r2SCAN run on trigonal Co3Pt2O7 [No. 165] finished: mean atomic volume = 9.8 Å3/atom